DFT results

compound, space group, case, method, work function Φ [eV]
Au9HgSn2, C2, "(100) surface, 13.1 Å film", GGA-PBE, 4.57
CuAl, -, "(110) film, about 10 Å thick, with Bi for the outermost Al", PBE+D3, 3.49
L10 NiFe(110) surface, P4/mmm, 5.2 Å film, GGA-PBEsol, 4.82
Ba2AlAs, -, "(010) film, about 8 Å thick (on the ordered crystal's own axes), with Sn for the outermost Al", DFT-LDA, 2.41